DFT results

crystal, case, functional, remark, result
amorphous In-Zn oxide (In:Zn = 1:1), "O atom (of a hydroxyl; neighbours In at 2.26 Å (which has 5 O), In at 2.27 Å (6 O), In at 2.37 Å (6 O); H at 0.978 Å; 0.98 Å from the defect) at interstitial H (charge +1; as a hydroxyl; nearest metals In at 2.6 Å, In at 2.7 Å, In at 2.7 Å, In at 2.8 Å and In at 2.9 Å)", LAK on r2SCAN geometries, such values missed their lab check; a learned potential made the glass, quadrupole coupling C_Q of ¹⁷O -5.79 MHz; field-gradient asymmetry η 0.40
amorphous indium gallium zinc oxide with an atomic ratio of In:Ga:Zn = 1:2:1, "O atom (bonded to 1 Ga and 2 Zn at 1.80 to 1.93 Å), defect-free, melt-quenched sample 6", DFT-r2SCAN, such values missed their lab check; a learned potential made the glass, quadrupole coupling C_Q of ¹⁷O 5.15 MHz; field-gradient asymmetry η 0.61
amorphous indium-gallium oxide (3:1 In:Ga), "O atom (bonded to 3 In and 1 Ga; 3.70 Å from the defect) at interstitial H (charge +1; as a hydroxyl; nearest metals Ga at 2.5 Å, In at 2.5 Å, Ga at 2.7 Å, In at 2.7 Å and Ga at 3.0 Å)", DFT-r2SCAN, such values missed their lab check; a learned potential made the glass; includes a lasting rearrangement of the glass, quadrupole coupling C_Q of ¹⁷O 2.92 MHz; field-gradient asymmetry η 0.66
amorphous indium-gallium oxide (2:1 In:Ga), "O atom (bonded to 1 In and 2 Ga; 2.70 Å from the defect) at an O vacancy holding one H (charge +1; as H on metal; the missing O was bonded to 4 In; nearest metals In at 2.2 Å, In at 2.2 Å, In at 2.4 Å, In at 2.6 Å and In at 3.6 Å)", HSE06 on r2SCAN geometries, such values missed their lab check; a learned potential made the glass, quadrupole coupling C_Q of ¹⁷O 5.69 MHz